Calculated properties

crystal; space group; theory; remark; excess enthalpy over a mechanical mixture of Cmmm Mn3PtNi4 and Cmmm Fe3PtNi4 [meV atom⁻¹]
MnFe2PtNi4; Amm2, no. 38; WC; doubtful: it includes the strain energy of another functional's geometry; 15.95